Nb6TlIn in Pm-3, 1 + 1 superlattice by r2SCAN meta-GGA → density of states within about 0.4 eV of the Fermi level 1.256 states/eV per atom